Computed values

Crystal & Symmetry & Theory & Remark & Result \\
\hline
AlBiNi2Zr2 & I-42d & HSE06 + spin-orbit coupling & - & undoped conductivity over relaxation time (a, 600 K) 0.021 ×10¹⁸ per Ω m s; undoped conductivity over relaxation time (a, 900 K) 0.36 ×10¹⁸ per Ω m s; undoped conductivity over relaxation time (c, 600 K) 0.014 ×10¹⁸ per Ω m s; undoped conductivity over relaxation time (c, 900 K) 0.25 ×10¹⁸ per Ω m s \\
tetragonal ruthenium sesquisilicide & - & r²SCAN + spin-orbit coupling & The undoped crystal's own electrons and holes change the coefficient by 10 μV/K or more up to 10¹⁸ per cm³ at 600 K and up to 10¹⁹ at 900 K, and the second set's often at heavier doping and lower temperature too. Those values hang on the gap, and on giving electrons and holes the same relaxation time. HSE06 gives these bands a gap of 0.87 eV & undoped conductivity over relaxation time (300 K) 8.5e-05 ×10¹⁸ per Ω m s; undoped conductivity over relaxation time (600 K) 0.035 ×10¹⁸ per Ω m s; undoped conductivity over relaxation time (900 K) 0.33 ×10¹⁸ per Ω m s \\
BaNi$_2$P$_4$ & Immm, No. 71 & r²SCAN + spin-orbit coupling & The undoped crystal's own electrons and holes change the coefficient by 10 μV/K or more up to 10²¹ per cm³ at 300 K, up to 10²¹ at 600 K and up to 10²¹ at 900 K, and the second set's often at heavier doping and lower temperature too. Those values hang on the overlap, and on giving electrons and holes the same relaxation time. r2SCAN can close a real gap. HSE06 gives these bands no gap & undoped conductivity over relaxation time (c, 300 K) 210 ×10¹⁸ per Ω m s; undoped conductivity over relaxation time (c, 600 K) 220 ×10¹⁸ per Ω m s; undoped conductivity over relaxation time (c, 900 K) 230 ×10¹⁸ per Ω m s \\
Bi$_4$GeSe$_7$ & P$\bar{3}$m1, No. 164 & r²SCAN + spin-orbit coupling & The undoped crystal's own electrons and holes change the coefficient by 10 μV/K or more up to 10¹⁸ per cm³ at 300 K, up to 10¹⁹ at 600 K and up to 10²⁰ at 900 K, and the second set's often at heavier doping and lower temperature too. Those values, of which some even have their sign reversed, hang on the gap, and on giving electrons and holes the same relaxation time. r2SCAN usually makes a gap too narrow. HSE06 gives these bands a gap of 0.23 eV & undoped conductivity over relaxation time (300 K) 0.051 ×10¹⁸ per Ω m s; undoped conductivity over relaxation time (600 K) 0.56 ×10¹⁸ per Ω m s; undoped conductivity over relaxation time (900 K) 1.8 ×10¹⁸ per Ω m s \\
PtSnSe & Pca2$_1$, No. 29 & HSE06 + spin-orbit coupling & - & undoped conductivity over relaxation time (600 K) 0.013 ×10¹⁸ per Ω m s; undoped conductivity over relaxation time (900 K) 0.24 ×10¹⁸ per Ω m s \\
iridium diphosphide & P2$_1$/c, No. 14 & r²SCAN + spin-orbit coupling & The undoped crystal's own electrons and holes change the coefficient by 10 μV/K or more up to 10¹⁹ per cm³ at 900 K, and the second set's often at heavier doping and lower temperature too. Those values hang on the gap, and on giving electrons and holes the same relaxation time. r2SCAN usually makes a gap too narrow. HSE06 gives these bands a gap of 1.17 eV & undoped conductivity over relaxation time (best conducting, 600 K) 0.0057 ×10¹⁸ per Ω m s; undoped conductivity over relaxation time (best conducting, 900 K) 0.12 ×10¹⁸ per Ω m s; undoped conductivity over relaxation time (second, 600 K) 0.0048 ×10¹⁸ per Ω m s; undoped conductivity over relaxation time (second, 900 K) 0.098 ×10¹⁸ per Ω m s; undoped conductivity over relaxation time (third, 600 K) 0.0044 ×10¹⁸ per Ω m s; undoped conductivity over relaxation time (third, 900 K) 0.098 ×10¹⁸ per Ω m s \\
Sr$_2$Zn$_2$As$_3$ & C2/m, No. 12 & r²SCAN + spin-orbit coupling & The undoped crystal's own electrons and holes change the coefficient by 10 μV/K or more up to 10¹⁹ per cm³ at 600 K and up to 10¹⁹ at 900 K, and the second set's often at heavier doping and lower temperature too. Those values hang on the gap, and on giving electrons and holes the same relaxation time. r2SCAN usually makes a gap too narrow. HSE06 gives these bands a gap of 0.65 eV & undoped conductivity over relaxation time (300 K) 0.0040 ×10¹⁸ per Ω m s; undoped conductivity over relaxation time (600 K) 0.27 ×10¹⁸ per Ω m s; undoped conductivity over relaxation time (900 K) 1.2 ×10¹⁸ per Ω m s \\
KTlO$_2$ & R$\bar{3}$m, No. 166 & r²SCAN + spin-orbit coupling & The undoped crystal's own electrons and holes change the coefficient by 10 μV/K or more up to 10¹⁸ per cm³ at 900 K, and the second set's often at heavier doping and lower temperature too. Those values hang on the gap, and on giving electrons and holes the same relaxation time. r2SCAN usually makes a gap too narrow. HSE06 gives these bands a gap of 2.04 eV & undoped conductivity over relaxation time (900 K) 0.0065 ×10¹⁸ per Ω m s \\